Computed values

[HISS+SOC] orthorhombic ZrPd2Cu [Pmmn], (100)-oriented surface, 9.1 Å film: N(E) within ~0.2 eV of EF = 0.424 states/eV per atom
[DFT (r2SCAN)] tetragonal Ti2NbCN2 [I4/mmm], C_i^{0}, 30-atom cell, from the pure elements: formation energy = 4.90 eV
[AM05] PtAgO2 [P2/m], Hg substituting for Ag (site 2 of 2), 1 in 6 (remark: doubtful: it includes the strain energy of another functional's geometry): substitutional energy = 0.12 eV
[hybrid DFT (HSE06)] K3AuSn4 [Pmmn], Bi substituting for Sn (site 2 of 2), 1 in 16: substitutional energy = 0.19 eV
[DFT-PBEsol] Mn2Fe4CoNiPd4 [Pmm2]: N(E) within ~0.4 eV of EF = 0.990 states/eV per atom, spin polarization near the Fermi level = -38.28 %, largest local magnetic moment (spin contribution) = 3.441 μB, energy of mixing ΔE_mix (reference states: Mn2Fe4CoNi5 and Mn2Fe4CoPd5, both in space group Pmm2) = 23.10 meV/atom
[DFT (r2SCAN)] rhombohedral LaB2C [R-3m], B_C^{0}, 48-atom cell: N(E) within ~0.4 eV of EF = 0.278 states/eV per atom
[DFT-PBEsol] tetragonal La2Rh3GaSi4 [P-4m2], V_Rh^{0} (4-fold site), 30-atom cell, from the pure elements: formation energy = 1.64 eV
[r2SCAN0] triclinic Ba6Ni2SiO7 [P1], middle pair: calculated largest energy gap near the Fermi level = 1.988 eV, calculated energy of the lowest unoccupied state relative to the highest occupied state = 1.988 eV, net spin magnetisation per cell = 6 μB, largest local magnetic moment (spin contribution) = 1.640 μB
[DFT (r2SCAN)] Ti2Hf2MoC5 [R-3m], neutral Hf vacancy, 40-atom cell, from the pure elements: formation energy = 7.47 eV
[r2SCAN+rVV10] orthorhombic MgSiO3 perovskite, Fe_Mg, 1 in 8: substitutional energy = 3.98 eV
[r2SCAN+SOC] monoclinic Pd5Cu2Sb [C2/m]: N(E) within ~0.4 eV of EF = 0.394 states/eV per atom
[DFT (r2SCAN)] orthorhombic Cs3VO2S2 [Imm2], (100)-oriented surface, 13.0 Å film: electron affinity χ = 2.00 eV
[HSEsol] cubic La4PoTe3 [Pm-3m]: N(E) within ~0.4 eV of EF = 0.557 states/eV per atom
[optPBE-vdW] Sc2Pt2Ga, (100) surface slab, about 8 Å thick (on the ordered crystal's own axes): N(E) within ~0.2 eV of EF = 0.764 states/eV per atom
[r2SCAN+rVV10] zircon LuVO4, Zn_V, 1 in 6: net spin magnetisation per cell = 3 μB, largest local magnetic moment (spin contribution) = 0.565 μB
[SOGGA] tetragonal TaMn4Al3 [P4/mmm], (110)-oriented surface, 10.6 Å film: total magnetic moment per atom = 1.06 μB per atom
[hybrid DFT (HSE06)] trigonal BaNiO2 [P3121]: mass density = 5.709 g/cc, mean distance to the closest neighbouring atom = 2.113 Å, cell parameter a = 5.820 Å, lattice constant c = 6.783 Å, mean separation ⟨d⟩ between nickel and its 4 closest neighbors = 1.959 Å
[hybrid DFT (HSE06)] tetragonal Pd5AuIn2 [I4/mmm], V_Au^{0}, 32-atom cell, from the pure elements (remark: doubtful: it includes the strain energy of another functional's geometry): formation energy = 1.33 eV
[DFT (r2SCAN)] tetragonal Hf3TaFe4 [P4/mmm], Hf_Fe^{0} (14-fold site), 32-atom cell, from the pure elements (remark: doubtful): formation energy = 2.16 eV
[MS1] Sr8AuP5 [I-4], neutral P vacancy (site 1 of 2), 28-atom cell, from the pure elements (remark: doubtful: it includes the strain energy of another functional's geometry): formation energy = 3.12 eV
[AM05] Sr2Pt3InGe4 [P-4m2], neutral Pt vacancy (5-fold site), 30-atom cell, from the pure elements (remark: doubtful: it includes the strain energy of another functional's geometry): formation energy = 2.08 eV
[DFT (r2SCAN)] trigonal Mo3RuCo2Si3 [P3m1], (11-20)-oriented surface, 7.9 Å film: N(E) within ~0.2 eV of EF = 0.535 states/eV per atom
[PBE0-1/3] Na3NbS2Se2 [Fmm2], neutral Nb-on-Na antisite (14-fold site), 32-atom cell: calculated energy of the lowest unoccupied state relative to the highest occupied state = 2.092 eV, net spin magnetisation per cell = 2 μB, largest local magnetic moment (spin contribution) = 1.249 μB
[DFT-PBEsol] YbCo2 [Fd-3m], Ni substituting for Co, 1 in 16 (remark: doubtful): substitutional energy = -0.26 eV
[HSE12s] tetragonal Mg2PdAu4Zn [P4/mmm]: N(E) within ~0.4 eV of EF = 0.245 states/eV per atom
[hybrid DFT (HSE06)] tetragonal Zr2AuAg [I4/mmm], Pt_Au, 1 in 8: substitutional energy = -1.00 eV
[TM] HfZrTi2N4 [R-3m], (11-20) surface, 7.8 Å film: calculated E_gap = 0.00 eV
[DFT (r2SCAN)] monoclinic Ca3Mg2Al7 [C2/m], Ga_Al (6-fold site), 1 in 21: N(E) within ~0.4 eV of EF = 0.391 states/eV per atom
[DFT (r2SCAN)] orthorhombic Cd2Zn3S2Se3 [Imm2], In_Zn (next to 2 S and 2 Se), 1 in 9: cell parameter a = 4.108 Å, unit-cell edge length b = 4.071 Å, lattice constant c = 29.09 Å, mean distance between the dopant and its 4 nearest neighbours = 2.688 Å, atomic volume change ΔΩ/Ω0 = 2.863 %
[DFT (r2SCAN)] tetragonal CoPd2Ni9 [P4/mmm], V_Ni^{0} (site 2 of 4), 48-atom cell: average outward breathing displacement of the defect's nearest neighbours = -0.020 Å, displacement d_max of the most displaced host atom = 0.084 Å
[hybrid DFT (HSE06)] tetragonal SrAu2ZnGa [I-4m2]: N(E) within ~0.4 eV of EF = 0.406 states/eV per atom
[hybrid DFT (HSE06)] hcp Ba [P63/mmc], (0001)-oriented surface, 10.7 Å film (remark: doubtful: it includes the strain energy of another functional's geometry): specific surface energy = 0.31 J/m^2